1. Ca2Br7Cl [P1]: PET-MAD-S 1.6 (machine-learned potential) formation energy -1.51 eV/atom
2. rhombohedral LaIrH<sub>6</sub> [#166]: vdW-DF-cx formation energy -0.59 eV/atom
3. orthorhombic ZrTa<sub>3</sub>Ga<sub>2</sub> [#42]: r²SCAN formation energy -0.35 eV/atom
4. TaNbRu2 [Imma]: RPA@r2SCAN formation energy -0.31 eV/atom
5. orthorhombic YTiNO<sub>2</sub> [#24]: GGA-PBEsol formation energy -2.79 eV/atom
6. tetragonal In<sub>4</sub>LaCd [#123]: r²SCAN formation energy -0.26 eV/atom
7. trigonal Y<sub>3</sub>TeS<sub>2</sub> [#164]: r2SCAN+SOC formation energy -2.03 eV/atom
8. Cu6InAl [P-6m2]: PET-OMAD-S (machine-learned potential) formation energy -0.09 eV/atom